Compound	Space group	Case	Method	Remark	Result
Si	-	C interstitial defect (Cᵢ), 1 × 10²⁰ cm⁻³ defects in the +1 charge state, 1 unpaired electron each, excluding scattering by free carriers	PBEsol (partly with r2SCAN force constants) + T-matrix and Boltzmann transport	the same calculation in r2SCAN missed its lab check on dopants that give free carriers; leaves out scattering by the defect's spin or reorientation; from a small supercell, whose images affect the defect strongly	lattice thermal conductivity κL at 300 K with the defect modeled as a massless force-constant perturbation 60.6 W/(m K)
3C-SiC	F-43m	Rh on C's site, charge +1, no free-carrier scattering, 1e20 defects/cm³	HSE06 (partly with r2SCAN force constants) + T-matrix and Boltzmann transport	the same calculation in r2SCAN missed its lab check on dopants that give free carriers; may not be converged in the phonon mesh; from a small supercell, whose images affect the defect strongly	lattice thermal conductivity at 300 K with defect scattering from the mass difference only 210 W/(m K)
c-In₂O₃	-	S at the O position (SO), uncharged	PBEsol (partly with r2SCAN force constants) + T-matrix and Boltzmann transport	the same calculation in r2SCAN missed its lab check	κph (T = 300 K, n_def = 1 × 10¹⁷ cm⁻³) 12.8 W/(m K); 300 K lattice thermal conductivity at a defect density of 1E18 cm-3 12.8 W/(m K); phonon contribution to the thermal conductivity at 300 K with 1 × 10¹⁹ defects per cm³ 12.6 W/(m K); κph (T = 300 K, N_def = 1 × 10²⁰ cm⁻³) 11.5 W/(m K); lattice thermal conductivity at 300 K for a defect concentration of 1 × 10²¹ cm⁻³ 7.92 W/(m K)
Ge	-	substitutional O dopant (OGe), q = -2, off-site relaxation to a geometry resembling O_i + neighboring vacancy, w/o free-carrier scattering	PBEsol (partly with r2SCAN force constants) + T-matrix and Boltzmann transport	the same calculation in r2SCAN missed its lab check on dopants that give free carriers; rough, as it's largely extrapolated to long waves; rough, as its electronic state depends on the k-points; the host's gap nearly or wholly closes in this functional; rough, as it relaxed to another structure than r2SCAN's; that move may be an artifact of one k-point; rough, as its distortion may be an artifact of one k-point	lattice thermal conductivity at 300 K for a defect concentration of 1 × 10²¹ cm⁻³ 5.34 W/(m K)
GaP	-	As at the P position (AsP), uncharged defects, concentration 1×10^20 cm^-3	PBEsol (partly with r2SCAN force constants) + T-matrix and Boltzmann transport	the same calculation in r2SCAN missed its lab check	lattice thermal conductivity at 300 K with defect scattering from the mass difference only 66.3 W/(m K); phonon thermal conductivity at 300 K with defect-induced force-constant changes but no mass difference 93.0 W/(m K)
BN	F-43m	Co on B's site, charge -1, 3 unpaired electrons, no free-carrier scattering, 1e20 defects/cm³	PBEsol (partly with r2SCAN force constants) + T-matrix and Boltzmann transport	the same calculation in r2SCAN missed its lab check on dopants that give free carriers; the defect's scattering is probably a little low; leaves out scattering by the defect's spin or reorientation	lattice thermal conductivity κL at 300 K for a boundary mean free path of 20 nm 57.2 W/(m K); lattice thermal conductivity κL at 300 K for a boundary mean free path of 100 nm 138 W/(m K); lattice thermal conductivity κL at 300 K for a boundary mean free path of 1000 nm 235 W/(m K)
zinc-blende GeSi	F-43m	La on Ge's site, ordered model, charge -1, La relaxed off the site, like an interstitial beside a vacancy, no free-carrier scattering	r2SCAN + T-matrix and Boltzmann transport	this method missed its lab check on dopants that give free carriers; the real, disordered material conducts heat much less well; rough, as an atom is too loosely held to be harmonic	κph (T = 300 K, n_def = 1 × 10¹⁷ cm⁻³) 125 W/(m K); 300 K lattice thermal conductivity at a defect density of 1E18 cm-3 107 W/(m K); phonon contribution to the thermal conductivity at 300 K with 1 × 10¹⁹ defects per cm³ 61.0 W/(m K); κph (T = 300 K, N_def = 1 × 10²⁰ cm⁻³) 21.2 W/(m K)
cubic diamond (C)	-	substitutional Ag dopant (AgC), neutral defect with 3 unpaired electrons	HSE06 (partly with r2SCAN force constants) + T-matrix and Boltzmann transport	the same calculation in r2SCAN missed its lab check; leaves out scattering by the defect's spin or reorientation; from a small supercell, whose images affect the defect strongly	κph (T = 300 K, n_def = 1 × 10¹⁷ cm⁻³) 2580 W/(m K); 300 K lattice thermal conductivity at a defect density of 1E18 cm-3 2410 W/(m K); phonon contribution to the thermal conductivity at 300 K with 1 × 10¹⁹ defects per cm³ 1670 W/(m K); κph (T = 300 K, N_def = 1 × 10²⁰ cm⁻³) 554 W/(m K)
c-BP	-	La at the B position (LaB), neutral, La relaxed off-center, defect concentration 1 × 10²⁰ cm⁻³	HSE06 (partly with r2SCAN force constants) + T-matrix and Boltzmann transport	the same calculation in r2SCAN missed its lab check; from a small supercell, whose images affect the defect strongly; rough, as an atom is too loosely held to be harmonic; the force constants are rough	lattice thermal conductivity κL at 300 K for a boundary mean free path of 20 nm 24.7 W/(m K); lattice thermal conductivity κL at 300 K for a boundary mean free path of 100 nm 49.3 W/(m K); lattice thermal conductivity κL at 300 K for a boundary mean free path of 1000 nm 71.5 W/(m K)
monoclinic HfO2	P21/c	interstitial H, charge +1, no free-carrier scattering, averaged over directions	PBEsol (partly with r2SCAN force constants) + T-matrix and Boltzmann transport	the same calculation in r2SCAN missed its lab check on dopants that give free carriers; the defect's scattering is probably a little low; the host's anharmonic force constants fit less well than usual	κph (T = 300 K, n_def = 1 × 10¹⁷ cm⁻³) 13.1 W/(m K); 300 K lattice thermal conductivity at a defect density of 1E18 cm-3 13.1 W/(m K); phonon contribution to the thermal conductivity at 300 K with 1 × 10¹⁹ defects per cm³ 13.1 W/(m K); κph (T = 300 K, N_def = 1 × 10²⁰ cm⁻³) 12.5 W/(m K); lattice thermal conductivity at 300 K for a defect concentration of 1 × 10²¹ cm⁻³ 9.62 W/(m K)
zinc-blende InAs	F-43m	Y on In's site, neutral	HSE06 (partly with r2SCAN force constants) + T-matrix and Boltzmann transport	the same calculation in r2SCAN missed its lab check	κph (T = 300 K, n_def = 1 × 10¹⁷ cm⁻³) 27.2 W/(m K); 300 K lattice thermal conductivity at a defect density of 1E18 cm-3 26.8 W/(m K); phonon contribution to the thermal conductivity at 300 K with 1 × 10¹⁹ defects per cm³ 23.8 W/(m K); κph (T = 300 K, N_def = 1 × 10²⁰ cm⁻³) 15.1 W/(m K); lattice thermal conductivity at 300 K for a defect concentration of 1 × 10²¹ cm⁻³ 7.41 W/(m K)
beta-Si₃N₄	-	N vacancy, 6h position of the nitrogen sublattice, defect charge +1, 1×10^20 defects per cm³, scattering by free carriers omitted, mean over crystal directions	PBEsol (partly with r2SCAN force constants) + T-matrix and Boltzmann transport	the same calculation in r2SCAN missed its lab check on dopants that give free carriers; the defect's scattering is probably a little low; this method makes the pure crystal's conductivity far too high; a lower structure may have been missed; this charge state may not be the stable one	lattice thermal conductivity κL at 300 K for a boundary mean free path of 20 nm 17.2 W/(m K); lattice thermal conductivity κL at 300 K for a boundary mean free path of 100 nm 31.5 W/(m K); lattice thermal conductivity κL at 300 K for a boundary mean free path of 1000 nm 48.8 W/(m K)
GaAs	-	Sr at the Ga position (SrGa), charge state -1, off-center Sr, free-carrier scattering neglected, defect concentration 1×10²⁰ cm⁻³	PBEsol (partly with r2SCAN force constants) + T-matrix and Boltzmann transport	the same calculation in r2SCAN missed its lab check on dopants that give free carriers; the defect's scattering is probably a little low; from a small supercell, whose images affect the defect strongly; rough, as an atom is too loosely held to be harmonic	lattice thermal conductivity κL at 300 K for a boundary mean free path of 20 nm 4.33 W/(m K); lattice thermal conductivity κL at 300 K for a boundary mean free path of 100 nm 7.17 W/(m K); lattice thermal conductivity κL at 300 K for a boundary mean free path of 1000 nm 9.75 W/(m K)
AlAs	-	Ru at the Al position (RuAl), [defect] = 1×10²⁰ cm⁻³, q = +1, ignoring scattering from mobile carriers	HSE06 (partly with r2SCAN force constants) + T-matrix and Boltzmann transport	the same calculation in r2SCAN missed its lab check on dopants that give free carriers; the defect's scattering is probably a little low	phonon thermal conductivity at 300 K with defect-induced force-constant changes but no mass difference 74.9 W/(m K)
cubic BAs	#216	B vacancy, q = -3, no scattering by free electrons or holes	PBEsol (partly with r2SCAN force constants) + T-matrix and Boltzmann transport	the same calculation in r2SCAN missed its lab check on dopants that give free carriers; from a small supercell, whose images affect the defect strongly; a lower structure may have been missed; this charge state may not be the stable one	κph (T = 300 K, n_def = 1 × 10¹⁷ cm⁻³) 1220 W/(m K); 300 K lattice thermal conductivity at a defect density of 1E18 cm-3 965 W/(m K); phonon contribution to the thermal conductivity at 300 K with 1 × 10¹⁹ defects per cm³ 381 W/(m K); κph (T = 300 K, N_def = 1 × 10²⁰ cm⁻³) 111 W/(m K); lattice thermal conductivity at 300 K for a defect concentration of 1 × 10²¹ cm⁻³ 39.8 W/(m K)
zincblende AlP	#216	Cl at the P position (ClP), [defect] = 1×10²⁰ cm⁻³, q = +2, ignoring scattering from mobile carriers	r2SCAN + T-matrix and Boltzmann transport	this method missed its lab check on dopants that give free carriers; the defect's scattering is probably a little low	phonon thermal conductivity at 300 K with defect-induced force-constant changes but no mass difference 52.3 W/(m K)
AlN	-	Be at the Al position (BeAl), [defect] = 1×10²⁰ cm⁻³, q = -1, ignoring scattering from mobile carriers	r2SCAN + T-matrix and Boltzmann transport	this method missed its lab check on dopants that give free carriers; the defect's scattering is probably a little low	lattice thermal conductivity perpendicular to the c axis at 300 K 270 W/(m K); phonon thermal conductivity parallel to the c-axis at T = 300 K 246 W/(m K)
ZnInGaO4	R3m	Hf on In's site, ordered model, charge +1, no free-carrier scattering, 1e20 defects/cm³	HSE06 (partly with r2SCAN force constants) + T-matrix and Boltzmann transport	the same calculation in r2SCAN missed its lab check on dopants that give free carriers; the defect's scattering is probably a little low; the real, disordered material conducts heat much less well	lattice thermal conductivity perpendicular to the c axis at 300 K 25.2 W/(m K); phonon thermal conductivity parallel to the c-axis at T = 300 K 18.2 W/(m K)
alpha-Al₂O₃	-	N at the O position (NO), [defect] = 1×10²⁰ cm⁻³, q = -1, ignoring scattering from mobile carriers	HSE06 (partly with r2SCAN force constants) + T-matrix and Boltzmann transport	the same calculation in r2SCAN missed its lab check on dopants that give free carriers; the defect's scattering is probably a little low	lattice thermal conductivity perpendicular to the c axis at 300 K 35.5 W/(m K); phonon thermal conductivity parallel to the c-axis at T = 300 K 37.2 W/(m K)
monoclinic ZrO₂	#14	B at the Zr position (BZr), charge -1, B relaxed off the site, like an interstitial beside a vacancy, no free-carrier scattering, 1e20 defects/cm³, axes a < b < c	HSE06 (partly with r2SCAN force constants) + T-matrix and Boltzmann transport	the same calculation in r2SCAN missed its lab check on dopants that give free carriers; the defect's scattering is probably a little low; the host's anharmonic force constants fit less well than usual	κL along a at 300 K 8.60 W/(m K); phonon thermal conductivity in the b direction at 300 K 10.2 W/(m K); phonon thermal conductivity normal to the (001) plane at 300 K 7.67 W/(m K)
argutite (GeO₂)	-	Sb at the Ge position (SbGe), charge state +1, free-carrier scattering neglected, defect concentration 1 × 10²⁰ cm⁻³, directionally averaged	PBEsol (partly with r2SCAN force constants) + T-matrix and Boltzmann transport	the same calculation in r2SCAN missed its lab check on dopants that give free carriers; the defect's scattering is probably a little low	phonon thermal conductivity at 300 K with defect-induced force-constant changes but no mass difference 43.0 W/(m K)
rutile SnO₂	#136	Zn at the Sn position (ZnSn), charge state -2, free-carrier scattering neglected, defect concentration 1 × 10²⁰ cm⁻³, directionally averaged	r2SCAN + T-matrix and Boltzmann transport	this method missed its lab check on dopants that give free carriers; the defect's scattering is probably a little low; the change in the bonds probably reaches beyond the atoms calculated	phonon thermal conductivity at 300 K with defect-induced force-constant changes but no mass difference 34.3 W/(m K)
wurtzite BeO	P63mc	S on O's site, neutral, 1e20 defects/cm³, averaged over directions	PBEsol (partly with r2SCAN force constants) + T-matrix and Boltzmann transport	the same calculation in r2SCAN missed its lab check	lattice thermal conductivity at 300 K with defect scattering from the mass difference only 266 W/(m K); phonon thermal conductivity at 300 K with defect-induced force-constant changes but no mass difference 264 W/(m K)
InP	-	P vacancy, [defect] = 1×10²⁰ cm⁻³, q = +1, ignoring scattering from mobile carriers	r2SCAN + T-matrix and Boltzmann transport	this method missed its lab check on dopants that give free carriers; the defect's scattering is probably a little low; a lower structure may have been missed; this charge state may not be the stable one	lattice thermal conductivity κL at 300 K for a boundary mean free path of 20 nm 3.26 W/(m K); lattice thermal conductivity κL at 300 K for a boundary mean free path of 100 nm 5.57 W/(m K); lattice thermal conductivity κL at 300 K for a boundary mean free path of 1000 nm 8.00 W/(m K)